Computed values

[DFT-r2SCAN] 4H-SiC [P6_3mc, no. 186], copper-on-silicon substitution (Cu_{Si}), Si(h) site, total magnetization 2 μ_B (q = +1) and 3 μ_B (q = 0) (remark: the spin is unsure; one charge would lose its carrier to a band; from an extrapolated curve; such values missed their lab check): Franck–Condon relaxation energy in charge state +1 after a vertical transition from charge state 0 = 0.13 eV, HR factor, q = +1, starting at the q = 0 geometry = 1.6
[DFT-HSE06] β-Si3N4, complex formed by a phosphorus-on-silicon substitution and a nitrogen monovacancy (P_{Si}–V_{N}), nitrogen site having 3 silicon neighbours, mean distance 1.74 Å, excess of spin-up over spin-down worth 0 μB at charge -2 and 1 μB at charge -3 (remark: it has rearranged away from the named sites; such values missed their lab check): Franck–Condon relaxation energy in charge state -2 after a vertical transition from charge state -3 = 1.39 eV, HR factor, q = -2, starting at the q = -3 geometry = 27, effective vibrational quantum ħΩ at charge -2 along the generalized coordinate Q between charge states -2 and -3 = 47 meV, Franck–Condon relaxation energy in charge state -3 after a vertical transition from charge state -2 = 1.52 eV, HR factor, q = -3, starting at the q = -2 geometry = 54, effective vibrational quantum ħΩ at charge -3 along the generalized coordinate Q between charge states -2 and -3 = 25 meV
[DFT-HSE06] cubic Y2O3, zinc-on-yttrium substitution (Zn_{Y}), yttrium site having 6 oxygen neighbours, mean distance 2.28 Å, excess of spin-up over spin-down worth 0 μB at charge -1 and 1 μB at charge -2 (remark: it has rearranged away from the named sites; one charge is never the lowest (negative U); such values missed their lab check): Franck–Condon relaxation energy in charge state -1 after a vertical transition from charge state -2 = 1.73 eV
[DFT-HSE06] HfZrO4 [Pc], W on Hf's site next to interstitial H, net spin 1 μB at charge +2 and 2 μB at charge +1, in a metastable form at charge +2 (remark: the pair isn't bound at some charges; such values missed their lab check): Franck–Condon relaxation energy in charge state +2 after a vertical transition from charge state +1 = 0.89 eV, HR factor, q = +2, starting at the q = +1 geometry = 15, effective vibrational quantum ħΩ at charge +2 along the generalized coordinate Q between charge states +2 and +1 = 54 meV, Franck–Condon relaxation energy in charge state +1 after a vertical transition from charge state +2 = 0.88 eV, HR factor, q = +1, starting at the q = +2 geometry = 15, effective vibrational quantum ħΩ at charge +1 along the generalized coordinate Q between charge states +2 and +1 = 52 meV
[DD-r²SCAN] diamond-cubic Ge [Fd-3m, no. 227], complex formed by a substitutional bismuth dopant and a substitutional carbon dopant (Bi_{Ge}–C_{Ge}), total magnetic moment 0 μB for q = +1 and 1 μB for q = 0 (remark: from an extrapolated curve; such values missed their lab check): Franck–Condon relaxation energy in charge state 0 after a vertical transition from charge state +1 = 0.17 eV, HR factor, q = 0, starting at the q = +1 geometry = 14
[DD-r²SCAN] alpha-quartz SiO2, complex formed by a germanium-on-silicon substitution and an oxygen monovacancy (Ge_{Si}–V_{O}), total magnetic moment 1 μB for q = -1 and 0 μB for q = -2 (remark: the same atoms are lower as another defect; such values missed their lab check): Franck–Condon relaxation energy in charge state -1 after a vertical transition from charge state -2 = 1.57 eV, HR factor, q = -1, starting at the q = -2 geometry = 66, effective vibrational quantum ħΩ at charge -1 along the generalized coordinate Q between charge states -1 and -2 = 20 meV, Franck–Condon relaxation energy in charge state -2 after a vertical transition from charge state -1 = 1.64 eV, HR factor, q = -2, starting at the q = -1 geometry = 60, effective vibrational quantum ħΩ at charge -2 along the generalized coordinate Q between charge states -1 and -2 = 23 meV
[DD-r²SCAN] zincblende SiGe, complex formed by a phosphorus-on-silicon substitution and a silicon monovacancy (P_{Si}–V_{Si}), alloy with ordered site occupancy, spin-only moment 2 μ_B at charge state -1, 1 μ_B at charge state -2 (remark: the same atoms are lower as another defect; the spin is unsure; such values missed their lab check): Franck–Condon relaxation energy in charge state -1 after a vertical transition from charge state -2 = 0.18 eV, HR factor, q = -1, starting at the q = -2 geometry = 15, effective vibrational quantum ħΩ at charge -1 along the generalized coordinate Q between charge states -1 and -2 = 12 meV, Franck–Condon relaxation energy in charge state -2 after a vertical transition from charge state -1 = 0.16 eV, HR factor, q = -2, starting at the q = -1 geometry = 14, effective vibrational quantum ħΩ at charge -2 along the generalized coordinate Q between charge states -1 and -2 = 12 meV
[DD-r²SCAN] zincblende ZnS, zinc monovacancy (V_{Zn}), total magnetic moment 1 μB for q = -1 and 0 μB for q = -2 (remark: one charge is never the lowest (negative U); such values missed their lab check): Franck–Condon relaxation energy in charge state -1 after a vertical transition from charge state -2 = 0.30 eV, HR factor, q = -1, starting at the q = -2 geometry = 16, effective vibrational quantum ħΩ at charge -1 along the generalized coordinate Q between charge states -1 and -2 = 16 meV, Franck–Condon relaxation energy in charge state -2 after a vertical transition from charge state -1 = 0.46 eV, HR factor, q = -2, starting at the q = -1 geometry = 23, effective vibrational quantum ħΩ at charge -2 along the generalized coordinate Q between charge states -1 and -2 = 18 meV
[HISS] rutile TiO2 [P4_2/mnm, no. 136], iridium-on-titanium substitution (Ir_{Ti}), total magnetic moment 2 μB for q = +3 and 3 μB for q = +2 (remark: the spin is unsure; depends on the cell's size; such values missed their lab check): Franck–Condon relaxation energy in charge state +3 after a vertical transition from charge state +2 = 0.85 eV, HR factor, q = +3, starting at the q = +2 geometry = 21, effective vibrational quantum ħΩ at charge +3 along the generalized coordinate Q between charge states +3 and +2 = 32 meV, Franck–Condon relaxation energy in charge state +2 after a vertical transition from charge state +3 = 0.93 eV, HR factor, q = +2, starting at the q = +3 geometry = 23, effective vibrational quantum ħΩ at charge +2 along the generalized coordinate Q between charge states +3 and +2 = 34 meV
[HISS] wurtzite GaN [P63mc], interstitial H next to interstitial N, net spin 1 μB at charge +1 and 0 μB at charge 0 (remark: such values missed their lab check): Franck–Condon relaxation energy in charge state +1 after a vertical transition from charge state 0 = 0.99 eV, HR factor, q = +1, starting at the q = 0 geometry = 23, effective vibrational quantum ħΩ at charge +1 along the generalized coordinate Q between charge states +1 and 0 = 40 meV, Franck–Condon relaxation energy in charge state 0 after a vertical transition from charge state +1 = 0.86 eV, HR factor, q = 0, starting at the q = +1 geometry = 19, effective vibrational quantum ħΩ at charge 0 along the generalized coordinate Q between charge states +1 and 0 = 40 meV
[DFT-HSE06] wurtzite ZnO, complex formed by an indium-on-zinc substitution and an interstitial hydrogen atom (In_{Zn}–H_{i}), overall spin moment 1 μB when the defect charge is +1, 0 μB when it is 0, metastable arrangement when it is +1 (remark: one charge is never the lowest (negative U); the pair isn't bound at some charges; such values missed their lab check): Franck–Condon relaxation energy in charge state +1 after a vertical transition from charge state 0 = 0.83 eV, HR factor, q = +1, starting at the q = 0 geometry = 25, effective vibrational quantum ħΩ at charge +1 along the generalized coordinate Q between charge states +1 and 0 = 28 meV, Franck–Condon relaxation energy in charge state 0 after a vertical transition from charge state +1 = 1.07 eV, HR factor, q = 0, starting at the q = +1 geometry = 26, effective vibrational quantum ħΩ at charge 0 along the generalized coordinate Q between charge states +1 and 0 = 37 meV
[DFT-HSE06] c-Si, complex formed by a substitutional bismuth dopant and a substitutional antimony dopant (Bi_{Si}–Sb_{Si}), total magnetic moment 1 μB for q = +1 and 0 μB for q = 0 (remark: it has rearranged away from the named sites; the pair isn't bound at some charges; from an extrapolated curve; such values missed their lab check): Franck–Condon relaxation energy in charge state 0 after a vertical transition from charge state +1 = 0.28 eV
[DFT-r2SCAN] InGaZnO4 [P2/m, no. 10], complex formed by a tungsten-on-indium substitution and a gallium monovacancy (W_{In}–V_{Ga}), cations ordered, In site, first shell of 6 O with mean distance 2.19 Å, m_tot = 1 μB at q = +1 and 0 μB at q = 0, metastable (not lowest-energy) state at q = +1 (remark: the same atoms are lower as another defect; such values missed their lab check): Franck–Condon relaxation energy in charge state +1 after a vertical transition from charge state 0 = 0.44 eV, HR factor, q = +1, starting at the q = 0 geometry = 11, effective vibrational quantum ħΩ at charge +1 along the generalized coordinate Q between charge states +1 and 0 = 24 meV, Franck–Condon relaxation energy in charge state 0 after a vertical transition from charge state +1 = 0.49 eV, HR factor, q = 0, starting at the q = +1 geometry = 13, effective vibrational quantum ħΩ at charge 0 along the generalized coordinate Q between charge states +1 and 0 = 26 meV
[HISS] monoclinic ZrO2 [P2_1/c, no. 14], strontium-on-zirconium substitution (Sr_{Zr}), overall spin moment 2 μB when the defect charge is +2, 1 μB when it is +1, metastable arrangement when it is +1 (remark: the same atoms are lower as another defect; from an extrapolated curve; such values missed their lab check): Franck–Condon relaxation energy in charge state +2 after a vertical transition from charge state +1 = 1.42 eV, HR factor, q = +2, starting at the q = +1 geometry = 36
[DFT-HSE06] monoclinic HfO2 [P21/c], Sc on Hf's site next to interstitial Cu, net spin 0 μB at charge +2 and 1 μB at charge +1 (remark: such values missed their lab check): Franck–Condon relaxation energy in charge state +2 after a vertical transition from charge state +1 = 1.02 eV, HR factor, q = +2, starting at the q = +1 geometry = 21, effective vibrational quantum ħΩ at charge +2 along the generalized coordinate Q between charge states +2 and +1 = 43 meV, Franck–Condon relaxation energy in charge state +1 after a vertical transition from charge state +2 = 1.13 eV, HR factor, q = +1, starting at the q = +2 geometry = 24, effective vibrational quantum ħΩ at charge +1 along the generalized coordinate Q between charge states +2 and +1 = 42 meV
[DFT-r2SCAN] A-type La2O3, nickel-on-lanthanum substitution (Ni_{La}), overall spin moment 2 μB when the defect charge is -1, 1 μB when it is -2, metastable arrangement when it is -1 (remark: it has rearranged away from the named sites; such values missed their lab check): Franck–Condon relaxation energy in charge state -1 after a vertical transition from charge state -2 = 1.05 eV, HR factor, q = -1, starting at the q = -2 geometry = 39, effective vibrational quantum ħΩ at charge -1 along the generalized coordinate Q between charge states -1 and -2 = 22 meV, Franck–Condon relaxation energy in charge state -2 after a vertical transition from charge state -1 = 1.07 eV, HR factor, q = -2, starting at the q = -1 geometry = 35, effective vibrational quantum ħΩ at charge -2 along the generalized coordinate Q between charge states -1 and -2 = 25 meV
[DFT-HSE06] α-Al2O3 [R-3c, no. 167], complex formed by a silicon-on-aluminum substitution and an interstitial hydrogen atom (Si_{Al}–H_{i}), overall spin moment 1 μB when the defect charge is -1, 0 μB when it is -2, metastable arrangement when it is -2 (remark: such values missed their lab check): Franck–Condon relaxation energy in charge state -1 after a vertical transition from charge state -2 = 1.73 eV, HR factor, q = -1, starting at the q = -2 geometry = 24, effective vibrational quantum ħΩ at charge -1 along the generalized coordinate Q between charge states -1 and -2 = 67 meV, Franck–Condon relaxation energy in charge state -2 after a vertical transition from charge state -1 = 1.69 eV, HR factor, q = -2, starting at the q = -1 geometry = 24, effective vibrational quantum ħΩ at charge -2 along the generalized coordinate Q between charge states -1 and -2 = 65 meV
[DD-r²SCAN] zinc-blende GaAs [F-43m], Ta on Ga's site, net spin 0 μB at charge +2 and 1 μB at charge +1 (remark: such values missed their lab check): Franck–Condon relaxation energy in charge state +2 after a vertical transition from charge state +1 = 0.11 eV, HR factor, q = +2, starting at the q = +1 geometry = 5.0, effective vibrational quantum ħΩ at charge +2 along the generalized coordinate Q between charge states +2 and +1 = 21 meV, Franck–Condon relaxation energy in charge state +1 after a vertical transition from charge state +2 = 0.11 eV, HR factor, q = +1, starting at the q = +2 geometry = 4.9, effective vibrational quantum ħΩ at charge +1 along the generalized coordinate Q between charge states +2 and +1 = 22 meV
[DFT-HSE06] alpha-quartz GeO2, oxygen monovacancy (V_{O}), total magnetic moment 0 μB for q = +2 and 1 μB for q = +1 (remark: one charge is never the lowest (negative U); from an extrapolated curve; such values missed their lab check): Franck–Condon relaxation energy in charge state +1 after a vertical transition from charge state +2 = 4.29 eV
[HISS] MgO [Fm-3m], Hg on Mg's site, net spin 1 μB at charge -1 and 0 μB at charge -2 (remark: such values missed their lab check): Franck–Condon relaxation energy in charge state -1 after a vertical transition from charge state -2 = 1.26 eV, HR factor, q = -1, starting at the q = -2 geometry = 17, effective vibrational quantum ħΩ at charge -1 along the generalized coordinate Q between charge states -1 and -2 = 66 meV, Franck–Condon relaxation energy in charge state -2 after a vertical transition from charge state -1 = 1.21 eV, HR factor, q = -2, starting at the q = -1 geometry = 17, effective vibrational quantum ħΩ at charge -2 along the generalized coordinate Q between charge states -1 and -2 = 66 meV
[DFT-r2SCAN] beta-Ga2O3 [C2/m], Ti on Ga's site next to interstitial H, on the Ga site with 6 O neighbours at a mean 2.00 Å, net spin 0 μB at charge +2 and 1 μB at charge +1, in a metastable form at charge +1 (remark: the pair isn't bound at some charges; such values missed their lab check): Franck–Condon relaxation energy in charge state +2 after a vertical transition from charge state +1 = 0.95 eV, HR factor, q = +2, starting at the q = +1 geometry = 16, effective vibrational quantum ħΩ at charge +2 along the generalized coordinate Q between charge states +2 and +1 = 52 meV, effective vibrational quantum ħΩ at charge +1 along the generalized coordinate Q between charge states +2 and +1 = 47 meV
[DFT-r2SCAN] bixbyite In2O3 [Ia-3], N on O's site next to interstitial H, net spin 0 μB at charge +2 and 1 μB at charge +1, in a metastable form at charge +2 (remark: one charge is never the lowest (negative U); from an extrapolated curve; such values missed their lab check): Franck–Condon relaxation energy in charge state +2 after a vertical transition from charge state +1 = 1.31 eV, Franck–Condon relaxation energy in charge state +1 after a vertical transition from charge state +2 = 2.94 eV